{"compound": "BaGd₂Si₃O₁₀", "space_group": "P2₁/m, no. 11", "system": "(001) face", "method": "DFT (r2SCAN)", "adsorption energy of H2O on a metal or metalloid ion [eV]": -1.25, "adsorption energy of NH3 on a metal or metalloid ion [eV]": -1.14, "adsorption energy of H2O on a metal or metalloid ion less that of NH3 [eV]": -0.11}
{"compound": "Li₃CrV₂O₆", "space_group": "C2/m, no. 12", "system": "(100) face", "method": "DFT (r2SCAN)", "remark": "with the H2O split", "adsorption energy of H2O on a metal or metalloid ion [eV]": -0.74, "adsorption energy of CO on a metal or metalloid ion less that of H2O [eV]": -0.10}
{"compound": "manganese orthotellurate (Mn₃TeO₆)", "space_group": "R3̄, no. 148", "system": "(0001) face", "method": "r2SCAN+U", "remark": "with the H2O split", "adsorption energy of H2O on a metal or metalloid ion [eV]": -0.95, "adsorption energy of H2O on a metal or metalloid ion less that of NH3 [eV]": -0.05}
{"compound": "delafossite copper scandium oxide", "space_group": "R3̄m, no. 166", "system": "(112̄0) face, on: cation", "method": "DFT (r2SCAN)", "adsorption energy of H2O on a metal or metalloid ion [eV]": -1.22, "adsorption energy of NH3 on a metal or metalloid ion [eV]": -1.16, "adsorption energy of H2O on a metal or metalloid ion less that of NH3 [eV]": -0.05}